PBEsol with a finer k-mesh on r²SCAN+rVV10 geometries run on polar Pca2_1 ZrO2(001) slab between the (110) faces of two molybdenum electrodes shorted together, 8 cation planes thick, bcc Mo strained to fit the film, abrupt single-domain model, polarization counted from cubic fluorite, with 1/2 O removed for each outermost cation at its top interface, polarized away from the top interface (remark: not checked against measurements; includes any change in the interface's reconstruction) finished: ΔE vs. stoichiometric interface (ref. O2, 0 K, no correction) = 4.28 eV per O removed
r²SCAN+rVV10 run on FE Hf0.5Zr0.5O2(111) (Pca2_1) between (111)-oriented rhodium plates with no voltage across them, 6 cation planes thick, ordered alloy, fcc Rh strained to fit the film, abrupt single-domain model, polarization counted from cubic fluorite, with 1 O removed for each outermost cation at its top interface, polarized away from the top interface (remark: not checked against measurements; includes any change in the interface's reconstruction) finished: ΔE vs. stoichiometric interface (ref. O2, 0 K, no correction) = 3.73 eV per O removed